ferrotapiolite (FeTa2O6) by HSE (remark: without scattering by spins) → HSE06 lattice thermal conductivity in the a direction at room temperature from the phonon BTE 6.19 W/m-K, lattice contribution to the thermal conductivity along b at room temperature (Boltzmann transport, HSE06 hybrid functional) 6.19 W/m-K, lattice thermal conductivity along the c axis at room temperature (BTE, HSE06) 5.13 W/m-K, isotropic average of κl at room temperature in the absence of isotopic disorder (HSE06 Boltzmann transport calculation) 5.85 W/m-K, κph at room temperature along the most thermally conductive direction, from the BTE at the HSE06 level 6.19 W/m-K